First-principles data

AB-type thermal ALD of IrSi (A = IrCp(C2H4)2, B = SiH3CH3) on Si-terminated IrSi(011) (cell axes b < a < c), doses: 10 Pa for 2 s then 100 Pa for 10 s, with 5 s purges by a mean-field microkinetic model on rev-vdW-DF2 (worse than guessing on published processes) (remark: this model missed its lab check; growth from the precursor alone may be false; the model has no sink for the precursor's carbon, so any that stays limits growth; self-limited growth, off the film's composition, with solid C favoured) => net GPC (Ir, 300 °C) 1.2 atoms/nm², net GPC (Si, 300 °C) 2.0 atoms/nm²
wurtzite Ga0.75Sc0.25N with oxygen substituted on 12.5% of anion sites and a compensating cation-vacancy concentration of 4.17% of cation sites, stress-free, one quasi-random Ga34Sc12N42O6 cell, single domain by r²SCAN+rVV10 => clamped-ion piezoelectric constant e33 -0.77 C m⁻², e33 (internal-strain contribution) 2.28 C m⁻², elastic stiffness coefficient C33, clamped-ion contribution 366 GPa
ZrO2 (polar orthorhombic, No. 29) doped with Y and Ta on 6.25% and 6.25% of the cation sites respectively, (001) film at -2% biaxial strain, one quasi-random Zr28Y2Ta2O64 cell, uniform polarization reversal with the polar and spacer layers swapping roles by r²SCAN+rVV10 => mean anion–cation relative displacement 0.605 angstrom, path-averaged effective charge of an anion -2.05 e
the gas-phase dissociative electron attachment e⁻ + SiH(NHMe) → Si(NHMe) + H⁻ by CCSD(T)//ωB97X-D3(BJ) (remark: not checked against measurements) => thermodynamic threshold (T = 0 K) 2.50 eV